First-principles data

1. m-hafnia, Hf-site Co (Co_Hf), charge 0, spin 5/2, about C1 symmetry, nucleus: O with 1 Co at 2.13 Å and 2 Hf at 2.22 to 2.25 Å, 2.13 Å from the atom with the most spin: r²SCAN on HSE06 geometries (remark: a lower, rearranged state exists; in a test radical the isotropic part was over 25% off the all-electron value) isotropic part of the ¹⁷O hyperfine tensor -27.6 MHz, ¹⁷O dipolar hyperfine coupling T (A∥ = a_iso + 2T) -20.1 MHz
2. polar o-HfO2 with 3.12% of the cations replaced by Mg and 1.56% of the O sites left vacant as compensation, (111) layer under equibiaxial strain of +2%, one Hf31MgO63 special quasi-random cell, domain-wall-free polarization reversal through the tetragonal phase: DFT (r2SCAN) (remark: not checked against measurements; the tetragonal structure is distorted) barrier height for polarization switching 48.9 meV per formula unit, E_reversed − E_initial (dopants fixed in place) 6.8 meV per formula unit, half the switched polarization along c 42.7 μC cm⁻²
3. Ir_3 cluster adsorbed on Ru(0001), putative global minimum, unreacted with the surface: DFT (PBEsol) (remark: the same calculation in r2SCAN+rVV10 missed its lab check) Eb/n relative to isolated adatoms (positive = attractive) 0.40 eV, detachment energy of one atom to an isolated adatom 0.72 eV, formation energy per atom relative to the bulk metal 1.10 eV, E_bind per atom, free-atom reference (positive = stable) 7.28 eV
4. the gas-phase dissociative ionization e⁻ + FeCl(CO) → FeCl + CO⁺ + 2 e⁻: CCSD(T)//ωB97X-D3(BJ) (remark: not checked against measurements; a ground state's spin is unsure) thermodynamic threshold (T = 0 K) 15.56 eV
5. gas-phase insertion Ru(CH3)Cp(CO)2 + SiH2 → Ru(SiH2CH3)Cp(CO)2: ωB97X-D3(BJ) Ru···C distance for the cleaved bond in the product 3.63 Å, Mayer's bond order for the ruptured ruthenium-carbon bond in the reaction product 0.00, new Ru–Si bond length in the product 2.36 Å, Mayer bond order of the product's new ruthenium–silicon bond 0.87, new Si–C bond length in the product 1.88 Å, Mayer bond order of the product's new silicon–carbon bond 1.10
6. amorphous HfO2 on amorphous InGaZnO4, O atom (bonded to 1 H at 0.99 Å and 3 Hf at 2.13 to 2.67 Å; bonded to the added H; 2.6 Å into the amorphous HfO2 from the interface) at interstitial H (charge +1; 1.7 Å into the amorphous HfO2 from the interface) in a stack: PBEsol ΔSCF on HSE06 geometries (remark: atoms' shifts narrowly missed their lab check; one small model of the interface) O 1s CLS vs. the same atom with the defect absent 1.49 eV, O 1s initial-state shift referenced to the same atom without the defect 0.90 eV, ΔEB^final(O 1s), screening term only, vs. the same atom without the defect 0.59 eV
7. non-crystalline Al2O3 carrying 7.2 OH per nm² of surface, Cl atom (bonded to B; accepting an H bond from O; one of 3 alike) of intact adsorbed BCl3, at a coverage of 0.90/nm²: r²SCAN ΔSCF on r²SCAN+rVV10 geometries (remark: not checked against measurements; one small patch, and a learned potential made the glass; the surface is metastable, as it has a lower form; a bond of the surface opens) Cl 2p3/2 CLS vs. B-bonded Cl in gas-phase BCl3 -2.68 eV, initial-state term of ΔEB(Cl 2p3/2) relative to Cl attached to B in BCl3 gas -1.70 eV, Cl 2p3/2 core-level shift minus its initial-state part, relative to Cl bonded to B in gas-phase BCl3 -0.98 eV
8. O vacancy in TiN(001)/a-ZrO2/TiN(001), distance to the outermost electrode plane 9.4 Å, interface 2, in am-ZrO2, coordination 4 Zr, sheet density 8.6×10¹³ cm⁻²: hybrid DFT (HSE06) (remark: one site in one model; includes a wider rearrangement of the stack; far spins add noise; not checked against measurements) formation energy at the Fermi energy of the electrode, using the O2 molecule as the chemical potential reference 5.57 eV, oxygen scavenging energy of this site, with the O ending as an interstitial in the electrode interior (negative = favorable) 7.14 eV, scavenging energy for moving this site's O into an existing N vacancy in the electrode (negative = favourable) 1.55 eV, energy change on moving this site's O atom to the closer interface (negative if energetically favorable) 0.93 eV
9. antipolar orthorhombic (Pbca) ZrO2 with Gd on 3.12% of the cation sites and Ta on 3.12% of the cation sites, stress-free, one quasi-random Zr30GdTaO64 cell: DFT (r2SCAN) (remark: not checked against measurements) energy difference from the polar Pca2_1 phase, E − E(Pca2_1) -10.3 meV per formula unit
10. N2H4 adsorbed on α-cristobalite SiO2(101) with 2.4 OSiMe3 and 2.4 OH per nm², coverage 0.61 per nm², intact: r²SCAN+rVV10 (remark: not checked against measurements; one of several forms of this termination) adsorption energy E_ads (negative = exothermic) -0.90 eV
11. bare copper(111), inhibitor layer of ethanethiol (bound by EtSH → C2H5S* + ½ H2), 1.48 nm² surface unit cell, packing density 0.7 molecules/nm²: r²SCAN+rVV10 van der Waals surface coverage 0.15, largest opening diameter 9.9 Å, ⟨z_top⟩ of the adsorbed molecules relative to the surface 4.2 Å
12. isolated neutral Se–Ta atom pair, zero of energy at infinitely separated atoms, lowest electronic state obtained: scalar-relativistic ωB97M-V (remark: not checked against measurements) potential energy of interaction with the atoms 0.35 Å apart 8521.8 eV, potential energy of interaction with the atoms 0.4 Å apart 5791.9 eV, potential energy of interaction with the atoms 0.45 Å apart 4075.4 eV, potential energy of interaction with the atoms 0.5 Å apart 2931.6 eV, potential energy of interaction with the atoms 0.6 Å apart 1540.0 eV, potential energy of interaction with the atoms 0.7 Å apart 849.9 eV